Q: What does r²SCAN+rVV10 give for a (-111)-oriented ordered K$_2$Te$_{1.5}$S$_{1.5}$ surface [P1]?
A: The specific surface energy is 0.31 J/m2.

Task: estimate the r²SCAN result for a (110)-oriented ZnSi$_2$PN$_5$ surface [Cmc2$_1$].
Answer: specific surface energy 1.94 J/m2